DFT results

With r2SCAN+rVV10, we obtain for the band of the O-O stretch of OH bonded to Hf and O (one mode per cell) at the reacting site after the step O-HfCl3* + H2O2 → O-HfCl2(OOH)* + HCl (earlier: HfCl4 binds at O-H and loses Cl as HCl) on (101) surface of α-cristobalite SiO2 with 4.9 Q³ silanols/nm² (supercell cross-section 1.6 nm²) (remark: such values missed their lab check in r2SCAN+rVV10; the product may have lower forms) a harmonic vibrational wavenumber ν̃ of 886 cm-1 and a harmonic freq. (deuterated, H → D) of 885 cm-1.